Simulation summary

| compound | symmetry | functional | energy of mixing from In3Ga2Al3P8 and In3Ga2Al3N8 in the Cm structure [meV/atom] |
|---|---|---|---|
| In3Ga2Al3P3N5 | Cm, No. 8 | vdW-DF | 196.5 |